Calculated properties

nitrogen at the [1-10] tilt Σ11 (113) symmetric coincidence-site-lattice grain boundary in FCC Rh, one solute atom per 0.84 nm² / RPBE (remark: the same calculation in r2SCAN missed its lab check) / segregation energy from an interstitial site in bulk Rh (negative if bound) (most stable site) -0.42 eV